| formula | symmetry | case | theory | result |
|---|---|---|---|---|
| PdPtRhTa | #119 | - | DFT (PBEsol) | formation energy -0.61 eV/atom |
| In2BiKI5Cl | #1 | - | HSE06 hybrid DFT | volume 46.4 Å³/atom |
| In2TeS4 | #12 | (001) in-plane biaxial strain of -0.75% | r2SCAN+D3(BJ) | lowest optical phonon at the zone centre (negative if imaginary) -54.05 cm⁻¹ |
| Au2MnGeS4 | I-4 | - | r2SCAN+rVV10 | hole mass (harmonic mean over directions) 0.571 m_e; largest spin moment on one atom 4.263 μB |